Simulation summary

Calculations on Al3AsPSb (Cm) with PBE+D3(BJ) yield a directionally averaged hole effective mass (harmonic mean) of 0.249 m0. Calculations on Cd4SeTe3 (P-43m) with DFT (LDA) yield a directionally averaged hole effective mass (harmonic mean) of 0.107 m0. With DFT-PBEsol, we obtain for β-zinc pyrovanadate (C2/m) (remark: doubtful) a directionally averaged hole effective mass (harmonic mean) of 2.395 m0. Calculations on TiSiO4 (titanium orthosilicate) (P2) (+3% biaxial strain in the (100) plane) with DFT-PBEsol (remark: doubtful) yield a directionally averaged hole effective mass (harmonic mean) of 2.232 m0. Calculations on HfO6Sr2Zr (Pmm2) (at 9 GPa) with optB88-vdW (remark: doubtful) yield a directionally averaged hole effective mass (harmonic mean) of 1.214 m0. With DFT-PBEsol, we obtain for AlAs (aluminium arsenide) (at 3 GPa) a directionally averaged hole effective mass (harmonic mean) of 0.246 m0. With vdW-DF-cx, we obtain for an atomically thin sheet of MoSSe (+1% biaxial strain in its plane) a directionally averaged hole effective mass (harmonic mean) of 2.952 m0, an E_strain of 2.919 meV/atom and an avg. in-plane σ_2D (tension > 0) of 1.518 N/m. With DFT-PBEsol, we obtain for La2LuO6Y (P3m1) (-2.25% biaxial strain in the (0001) plane) (remark: doubtful) a directionally averaged hole effective mass (harmonic mean) of 1.099 m0.